Calculated properties

| formula | space group | system | method | static electronic refractive index (DFT+DMFT) |
|---|---|---|---|---|
| Ni7O8 | Fm-3m, no. 225 | double counting: following, bands: r2scan, kelvin: 600, wavelength: 633 | r2SCAN+DMFT at 600 K with no U on the anions, paramagnetic, at long wavelengths | 2.61 |